Simulation summary

PET-OMAD-S (machine-learned potential) gives NaLiZn₃Te₄ [F-43m] (2 + 2 superlattice) a bulk modulus of 33 GPa.